Calculated properties

Task: estimate the r2SCAN+rVV10 result for Au2La6PN [P2_1/c].
Answer: average atomic basin volume of lanthanum from Bader analysis 26.2 Å3, average atomic basin volume of gold from Bader analysis 39.0 Å3, average atomic basin volume of phosphorus from Bader analysis 29.3 Å3 and average atomic basin volume of nitrogen from Bader analysis 16.0 Å3